K3CuTe2 [R-3c] by HSE => calculated bandgap 2.9 eV
Mn2PtAg [P4/mmm, #123], (001) surface plane, slab: large by RPBE => ΔE_H (RPBE) -0.31 eV, ΔE_N (RPBE) -0.96 eV, DFT-RPBE ΔΔE_ads(H − N) 0.65 eV